1. Zn6NbZr [P4/mmm], neutral zirconium vacancy (V_Zr), 32 atoms per supercell: GGA-PBEsol density of states within about 0.4 eV of the Fermi level 0.583 states/eV per atom